Crystal	Symmetry	Theory	Remark	Formation enthalpy [eV/atom]
SnAg5	#155	optB88-vdW	doubtful: it includes the strain energy of another functional's geometry	0.00
ScSr2	#166	PBEsol	-	0.32
Hf4S5Te3	#6	rVV10	-	-1.33
Ru2GeGa	#123	PET-OMat-S (machine-learned potential)	-	-0.26
IrSi2	#64	rVV10	-	-0.37
GaZnBaSi2	#119	vdW-DF3-opt1	doubtful: it includes the strain energy of another functional's geometry	-0.33
Sr2CsO6I	#148	LDA	-	-2.02
HgBa3N2O	#123	r²SCAN	-	-1.10
RuW2Ta	#216	PBEsol	-	-0.03
HgAg2SiSe4	#31	PBEsol	-	-0.24
CuCdLaCa	#216	vdW-DF-C09	-	-0.16
CuAuZr2	#123	vdW-DF3-opt2	doubtful: it includes the strain energy of another functional's geometry	-0.33